Calculated properties

Calculations on Pt_{i} in 4H-CSi in P63mc (4H polytype, charge -1, spin 1/2, about C1 symmetry, nucleus: Si with 4 C at 1.87 to 1.90 Å and 1 Si at 2.54 Å, 2.54 Å from the atom with the most spin) with r2SCAN on HSE06 geometries yield a ∫(ρ↑ − ρ↓) dV over the atom's Voronoi cell of 0.042 electrons.
Calculations on a Zr_{Hf}-S_{O} pair in monoclinic HfO2 in P21/c (charge -1, spin 1/2, on the O site with 3 Hf at a mean 2.08 Å, about C1 symmetry, nucleus: Hf with 7 O at 2.05 to 2.26 Å, 5.6 Å from the atom with the most spin) with r2SCAN on HSE06 geometries yield a ∫(ρ↑ − ρ↓) dV over the atom's Voronoi cell of 0.004 electrons.
Calculations on a complex of interstitial vanadium and a substitutional Au atom in Si (charge 0, spin 1, about C3v symmetry, nucleus: Si with 3 Si at 2.32 to 2.33 Å and 1 Au at 2.34 Å, 4.92 Å from the atom with the most spin) with PBEsol on HSE06 geometries yield a ∫(ρ↑ − ρ↓) dV over the atom's Voronoi cell of -0.045 electrons.